First-principles data

one-shot HSE06 on r2SCAN+rVV10 orbitals and geometries predicts that an isolated slab with 6 metal-atom layers built from bulk P21/c HfO2 in the (-111) orientation (bare, doped with 2 Sm for Hf and 1 O vacancy per 44 Å² cell, dopants in the outermost cation layer) (remark: the same calculation in r2SCAN+rVV10 missed its lab check) has a segregation energy from the film's middle (negative if favorable) of -1.338 eV per Sm.